Computed values

Q: What does HSE06 on r²SCAN geometries give for an O atom (neighbours Ga at 1.89 Å (which has 4 O), Ga at 1.94 Å (4 O), Zn at 2.01 Å (4 O); 2.6 Å from the defect) at an O vacancy with one H 2.3 Å away (charge 0; as H on metal; the missing O was bonded to 3 Ga; the metals nearest to the vacant site are Ga at 1.6 Å, Ga at 1.7 Å, Ga at 1.9 Å, Zn at 3.2 Å and Ga at 3.3 Å) in gallium zinc oxide (amorphous, 5 Ga per 1 Zn) (remark: a learned potential made the glass; this form is never the stable one in HSE06)?
A: The net s spin on the atom (in its PAW sphere) is 0.022 electrons and the net p spin on the atom (in its PAW sphere) is 0.080 electrons.

Task: estimate the r²SCAN+rVV10 result for the Ir/o-ZrO2/Ir stack in short circuit ((001)-oriented Pca2_1 film, (110)-oriented metal) (8 cation planes thick, fcc Ir strained to fit the film, abrupt single-domain model, polarization counted from cubic fluorite, polarized from bottom to top, with one O moved from the film's outermost layer into the electrode at the bottom interface, one per 80 Å², neutral cell, planes counted from the interface that the polarization points away from) (remark: not checked against measurements).
Answer: density of states at the Fermi level in cation plane 1 0.044 per eV per cation, density of states at the Fermi level in cation plane 2 0.0029 per eV per cation, density of states at the Fermi level in cation plane 3 0.00018 per eV per cation, density of states at the Fermi level in cation plane 4 1.2e-05 per eV per cation, density of states at the Fermi level in cation plane 5 2.5e-05 per eV per cation and density of states at the Fermi level in cation plane 6 0.00035 per eV per cation

Task: estimate the r²SCAN-D4/SMD//B3LYP-D4 result for the aqueous cleavage of the Ge-Si bond of GeH3-SiH3 (a cluster model of SiGe) by NH2O⁻ (3 further explicit waters, etchant at 1 mol/L, direct path with no adduct) (remark: this method missed its lab check; no saddle was found, so a constrained structure stands in for it).
Answer: Gibbs energy of the first transition state relative to the separated reactants (Ge-O forms and Ge-Si breaks, 25 °C) 112.2 kJ/mol

Q: What does r²SCAN+rVV10 give for Mo(C6H6)2 adsorbed on Si(100)-(2×1), with one OH and one H on each dimer, and every OH on the same side of the row (coverage 0.85 per nm², intact) (remark: the surface is metastable, as it has a lower form)?
A: The net Bader charge on the adsorbate is 0.10 e and the vacuum level shift on adsorption is -0.68 eV.

Task: estimate the CCSD(T)//ωB97X-D3(BJ) result for gaseous Si(OMe)2(OiPr) (name: isopropoxodimethoxosilicon) (remark: not checked against measurements).
Answer: vertical ionization energy 7.49 eV, adiabatic ionization energy 5.88 eV, vertical electron affinity 0.57 eV, adiabatic electron affinity 1.48 eV and anion vertical detachment energy 2.37 eV

Q: What does r²SCAN-D4/SMD//B3LYP-D4 give for the aqueous cleavage of the Si-O bond of Si(CH3)(OH)2-OSiH3 (a cluster model of a low-k organosilicate) by acid hydrolysis with H3O⁺ (4 further explicit waters, etchant at 1 mol/L, associative path) (remark: this method missed its lab check; probably too high, as the hydronium must stay beside the bond)?
A: The Gibbs energy of the reactant complex relative to the separated reactants (25 °C) is 15.8 kJ/mol, the Gibbs energy of the intermediate relative to the separated reactants (adduct, 25 °C) is 79.0 kJ/mol, the Gibbs energy of the second transition state relative to the separated reactants (Si-O breaks and H transfer, 25 °C) is 78.0 kJ/mol and the Gibbs energy of the product complex relative to the separated reactants (25 °C) is 36.5 kJ/mol.

Q: What does r2SCAN meta-GGA give for the complex formed by a Lu-for-Hf substitution and a W-for-Hf substitution in monoclinic hafnium oxide (net charge +1 e) (remark: such values missed their lab check, which had only other elements)?
A: The initial-state Hf 4f binding-energy shift from the perfect crystal (one atom 3.3 Å from the defect's centre) is 0.39 eV, the initial-state Hf 4f binding-energy shift from the perfect crystal (one atom 4.4 Å from the defect's centre) is 0.11 eV and the initial-state Hf 4f binding-energy shift from the perfect crystal (one atom 4.5 Å from the defect's centre) is 0.03 eV.

Q: What does r²SCAN+rVV10//rev-vdW-DF2 give for SiH3SiH2SiH2 on the Co/Si-terminated (100) surface of CoSi at an initial CO coverage of 3.4 nm⁻² (A = 1.17 nm²) (remark: the same calculation in rev-vdW-DF2 missed its lab check on clean surfaces; an adsorbate has partly split; an adsorbed state may be short-lived; the slab's lower magnetic state isn't used)?
A: The change in adsorption energy from the clean surface (positive if weaker) is 0.76 eV.

Task: estimate the LAK on r²SCAN geometries result for an H atom (neighbours In at 1.80 Å (which has 4 O), In at 2.04 Å (3 O); nearest O at 2.82 and 2.86 Å) at an O vacancy holding one H (charge 0; as H on metal; the missing O was bonded to 4 In; nearest metals In at 2.2 Å, In at 2.3 Å, In at 2.6 Å, In at 2.7 Å and Ga at 3.6 Å) in InGaZnO4 (amorphous, low density, 5.53 g/cm³) (remark: a learned potential made the glass; this form is never the stable one in HSE06).
Answer: net s spin on the atom (in its PAW sphere) 0.005 electrons

Task: estimate the HSE06 hybrid DFT result for C on O's site with added H near the interface of amorphous SiO2 on amorphous InGaZnO4 (model 2) (6.6 Å into the amorphous InGaZnO4 from interface 1) (remark: one site in one model; one charge is only metastable; the glass itself may hold the carrier; a nearby site is lower; a lower state of another sort isn't counted; includes a wider rearrangement of the stack; its depth differs with its charge; this method missed its lab check).
Answer: transition level above valence band of amorphous InGaZnO4 (+3/+2) -0.04 eV

Q: What does r2SCAN meta-GGA give for the complex formed by a Be-for-Ga substitution and a Cl-for-O substitution in beta-gallium oxide (q = 0, sites: Ga (4 O at 1.84–1.87 Å) and O (3 Ga at 1.84–1.94 Å)) (remark: such values missed their lab check)?
A: The initial-state O 1s binding-energy shift from the perfect crystal (mean over 3 atoms 2.1 Å from the defect's centre) is -0.49 eV, the initial-state O 1s binding-energy shift from the perfect crystal (one atom 3.0 Å from the defect's centre) is -0.08 eV, the initial-state O 1s binding-energy shift from the perfect crystal (one atom 3.1 Å from the defect's centre) is -0.08 eV, the initial-state O 1s binding-energy shift from the perfect crystal (one atom 3.8 Å from the defect's centre) is 0.31 eV, the initial-state O 1s binding-energy shift from the perfect crystal (mean over 2 atoms 3.9 Å from the defect's centre) is 0.10 eV and the initial-state O 1s binding-energy shift from the perfect crystal (mean over 2 atoms 4.0 Å from the defect's centre) is -0.08 eV.

Task: estimate the DFT (PBEsol) result for a 4-atom Zn cluster on Ta(110) (unreacted with the surface) (remark: the same calculation in r2SCAN+rVV10 missed its lab check).
Answer: energy of the heaped or upright form less the flat-lying form 0.92 eV